## reaction 1/2 [RuF5]2(g) + 5/8 Si2H6(g) → Ru(s) + 5/4 SiF4(g) + 15/8 H2(g)
ωB97M-V with measured sublimation enthalpies results
remark: this method missed its lab check
reaction enthalpy at 298 K: -11.67 eV